Computed values

Within HSE06+BSE, ferroelectric lithium metaniobate (sheared by +1.2% between the [0001] and [1-100] axes) is found to have a binding energy of the lowest direct exciton of 0.647 eV, an energy of the lowest bright exciton of 4.585 eV and a refractive index at 589 nm with excitons of 2.363. Experiment gives unstrained LiNbO3 (R3c) a refractive index of 2.15 (at 1300 nm). K3H2F in P-3m1, #164 was studied in HSE06+BSE, where its binding energy of the lowest direct exciton equals 1.328 eV, its energy of the lowest bright exciton equals 3.789 eV and its refractive index at 589 nm with excitons equals 1.803. Within HSE06+BSE, BaCO3 (barium carbonate) in R3m, #160 ((0001) in-plane biaxial strain of +1%) is found to have a binding energy of the lowest direct exciton of 2.161 eV and a refractive index at 589 nm with excitons of 1.785. In experiments on unstrained BaCO3 (Pnma), the refractive index is 1.6 (pigment). Within HSE06+BSE, CsYLuF7 in Amm2, #38 (fixed CsLuScF7 cell) (remark: doubtful) is found to have a binding energy of the lowest direct exciton of 3.769 eV, an energy of the lowest bright exciton of 5.716 eV and a refractive index at 589 nm with excitons of 1.591. Within HSE06+BSE, La3LuO6 in P3m1 (+2.4% uniaxial strain along [0001]) (remark: doubtful) is found to have a binding energy of the lowest direct exciton of 0.565 eV and a refractive index at 589 nm with excitons of 2.164. ScInNb2O8 in P2 was studied in HSE06+BSE, where its binding energy of the lowest direct exciton equals 0.518 eV, its energy of the lowest bright exciton equals 4.547 eV and its refractive index at 589 nm with excitons equals 2.320. MgCaO2 in R3m, #160 (under an applied pressure of 4 GPa) was studied in HSE06+BSE, where its binding energy of the lowest direct exciton equals 0.719 eV, its energy of the lowest bright exciton equals 4.389 eV and its refractive index at 589 nm with excitons equals 1.866. Within HSE06+BSE, RbHgInF6 in P312, #149 is found to have a binding energy of the lowest direct exciton of 2.079 eV, an energy of the lowest bright exciton of 2.929 eV and a refractive index at 589 nm with excitons of 1.575. ScAl2BN4 in Pm, #6 was studied in HSE06+BSE, where its binding energy of the lowest direct exciton equals 0.403 eV, its energy of the lowest bright exciton equals 4.131 eV and its refractive index at 589 nm with excitons equals 2.384. Y2CN2O2 in P63/mmc was studied in HSE06+BSE, where its binding energy of the lowest direct exciton equals 0.851 eV and its refractive index at 589 nm with excitons equals 1.986. Within HSE06+BSE, Cs2LiGaF6 in Fm-3m, #225 is found to have a binding energy of the lowest direct exciton of 2.090 eV, an energy of the lowest bright exciton of 6.690 eV and a refractive index at 589 nm with excitons of 1.597. PbSiO4 in P2221, #17 was studied in HSE06+BSE, where its binding energy of the lowest direct exciton equals 1.363 eV and its energy of the lowest bright exciton equals 1.672 eV. PF5 in P63/mmc (at 0.5 GPa) was studied in HSE06+BSE, where its binding energy of the lowest direct exciton equals 3.736 eV, its energy of the lowest bright exciton equals 7.258 eV and its refractive index at 589 nm with excitons equals 1.395. cubic double perovskite barium zinc tungstate ((110) in-plane biaxial strain of +3.6%) was studied in HSE06+BSE, where its binding energy of the lowest direct exciton equals 0.885 eV and its refractive index at 589 nm with excitons equals 2.286. Within HSE06+BSE, Mg3ZnSi2O8 in Cm (+3% uniaxial strain along [001]) is found to have a binding energy of the lowest direct exciton of 0.653 eV and a refractive index at 589 nm with excitons of 1.857. CaY2TiO6 in R3, #146 was studied in G0W0+BSE, where its binding energy of the lowest direct exciton equals 1.193 eV, its energy of the lowest bright exciton equals 5.294 eV and its refractive index at 589 nm with excitons equals 2.045. KAlC2O6 in R-3, #148 was studied in HSE06+BSE, where its binding energy of the lowest direct exciton equals 3.193 eV, its energy of the lowest bright exciton equals 5.964 eV and its refractive index at 589 nm with excitons equals 1.672. Within HSE06+BSE, RbCdInF6 in P312 is found to have a binding energy of the lowest direct exciton of 1.943 eV, an energy of the lowest bright exciton of 4.577 eV and a refractive index at 589 nm with excitons of 1.502. ZrMo2O8 (zirconium(IV) molybdate) in Pmn21, #31 was studied in HSE06+BSE, where its binding energy of the lowest direct exciton equals 1.286 eV, its energy of the lowest bright exciton equals 3.614 eV and its refractive index at 589 nm with excitons equals 2.058. Within HSE06+BSE, LaLuNb2O8 in Cm, #8 (remark: doubtful) is found to have a binding energy of the lowest direct exciton of 0.466 eV, an energy of the lowest bright exciton of 4.099 eV and a refractive index at 589 nm with excitons of 2.311. cubic barium difluoride in Fm-3m, #225 (initial structure: fluorite) was studied in HSE06+BSE, where its binding energy of the lowest direct exciton equals 1.279 eV, its energy of the lowest bright exciton equals 7.580 eV and its refractive index at 589 nm with excitons equals 1.623. Experimentally, it has a refractive index of 1.5 (emission peak 310 nm). Within HSE06+BSE, H6O2ICl in R3m, #160 (-3% biaxial strain in (0001), no Poisson relaxation) is found to have a binding energy of the lowest direct exciton of 0.687 eV, an energy of the lowest bright exciton of 4.995 eV and a refractive index at 589 nm with excitons of 1.824. GaNbO4 in Cmcm was studied in HSE06+BSE, where its binding energy of the lowest direct exciton equals 1.032 eV, its energy of the lowest bright exciton equals 4.580 eV and its refractive index at 589 nm with excitons equals 2.032. Within HSE06+BSE, CaTa2O6 (calcium metatantalate) in C2/m, #12 is found to have a binding energy of the lowest direct exciton of 1.027 eV, an energy of the lowest bright exciton of 5.231 eV and a refractive index at 589 nm with excitons of 2.040. Within G0W0+BSE, ordered Sc0.5Al0.5N in P3m1, #156 (-2.25% uniaxial strain parallel to [11-20]) is found to have a binding energy of the lowest direct exciton of 0.308 eV, an energy of the lowest bright exciton of 4.152 eV and a refractive index at 589 nm with excitons of 2.502. Within G0W0+BSE, vacancy-ordered double perovskite rubidium hexachlorostannate(IV) in Fm-3m, #225 (-2% uniaxial strain parallel to [001]) is found to have a binding energy of the lowest direct exciton of 1.330 eV and a refractive index at 589 nm with excitons of 1.702. Experiment gives unstrained Rb2SnCl6 (Fm-3m) a refractive index of 1.658 (at 589 nm). KAuI2 (potassium diiodoaurate(I)) in P63/mmc, #194 was studied in HSE06+BSE, where its binding energy of the lowest direct exciton equals 1.439 eV and its refractive index at 589 nm with excitons equals 1.947. Within HSE06+BSE, Na2LiInBr2Cl4 in P1, #1 is found to have a binding energy of the lowest direct exciton of 1.479 eV, an energy of the lowest bright exciton of 3.458 eV and a refractive index at 589 nm with excitons of 1.898. rock-salt SrO in Fm-3m (+1% uniaxial strain along [110]) was studied in HSE06+BSE, where its binding energy of the lowest direct exciton equals 0.432 eV, its energy of the lowest bright exciton equals 4.424 eV and its refractive index at 589 nm with excitons equals 2.070. As measured, unstrained SrO (Fm-3m) has a refractive index of 1.87 (average index). Within HSE06+BSE, HgHfCl6 in R-3, #148 is found to have a binding energy of the lowest direct exciton of 0.613 eV and a refractive index at 589 nm with excitons of 2.259. TlSbF6 (thallium(I) hexafluoroantimonate) in R-3m, #166 (sheared by +1.5% between the [1-100] and [11-20] axes) was studied in HSE06+BSE, where its binding energy of the lowest direct exciton equals 2.208 eV, its energy of the lowest bright exciton equals 4.184 eV and its refractive index at 589 nm with excitons equals 1.735. LiO (dilithium peroxide) in P42/mnm, #136 (+1.6% uniaxial strain parallel to [100]) was studied in HSE06+BSE, where its binding energy of the lowest direct exciton equals 3.838 eV and its energy of the lowest bright exciton equals 4.934 eV.